ScCo2B4 (Immm); r²SCAN; Sc 3d partial density of states at the Fermi level per eV per Sc atom: 0.30; Co 3d partial density of states at the Fermi level per eV per Co atom: 0.83; B 2p partial density of states at the Fermi level per eV per B atom: 0.10
TlCuPaSe3 (Cmcm); r2SCAN+rVV10; calculated lowest direct bandgap: 0.68 eV; calculated band gap in the presence of spin-orbit coupling: 0.46 eV
monoclinic vanadyl molybdate (Cm); r2SCAN+U; magnitude of the Mo quadrupole coupling constant: 5.26 MHz; highest nuclear quadrupole resonance frequency of molybdenum: 1.42 MHz
tetragonal Y2PbO2 (I4/mmm); r²SCAN; Pb 6s partial density of states at the Fermi level per eV per Pb atom: 0.040; Pb 6p partial density of states at the Fermi level per eV per Pb atom: 0.73; Y 4d partial density of states at the Fermi level per eV per Y atom: 0.15; O 2p partial density of states at the Fermi level per eV per O atom: 0.033
orthorhombic PdHfSb (Pnma); r²SCAN; formation enthalpy: -0.62 eV atom⁻¹
RbPbIO6 (P6322); r2SCAN shifted to the HSE06 gap; refractive index extrapolated to infinite wavelength: 1.81; high-frequency dielectric constant: 3.29; real part of the complex refractive index at 589 nm: 1.86; long-wavelength birefringence: 0.106; birefringence at 589 nm: 0.122; Abbe number V_d: 21
monoclinic PdMnTl2Br6 (C2/m); HSE06; calculated lowest direct bandgap: 1.97 eV; calculated band gap in the presence of spin-orbit coupling: 1.93 eV
meisserite (Na5UO2(HSO4)(SO4)3·H2O); r²SCAN; electron effective mass m_n* (density of states): 36 m0; 300 K effective density of conduction-band states N_C: 5.5e+21 per cm³; spacing of the two lowest CBs: 0.00 eV; effective mass (holes): 13 m0; m_dh*: 11 m0; effective DOS N_v (T = 300 K): 9.2e+20 per cm³